First-principles data

| compound | system | method | remark | log10 of the forward rate constant in site⁻¹ s⁻¹ at 200 °C and unit coverages | log10 of the forward rate constant in site⁻¹ s⁻¹ at 300 °C and unit coverages | log10 of the forward rate constant in site⁻¹ s⁻¹ at 400 °C and unit coverages | 300 °C reverse rate constant per site at unit coverages, log10(k/s⁻¹) |
|---|---|---|---|---|---|---|---|
| CH3C(O)CHC(O)CH3(a) + O(a) → CH₃C(O)CC(CH₃)O(a) + OH(a) on the Ir(211) slab | acac: acetylacetonate | harmonic transition-state theory on optB88-vdW//rev-vdW-DF2 | the same calculation in rev-vdW-DF2 missed its lab check on barriers; a much lower path may exist | -6.3 | -3.0 | -0.6 | -4.0 |